Simulation summary

## Ba2SrPb2Nb4O15 (P3m1)
mBEEF results
calculated bandgap energy: 3.3 eV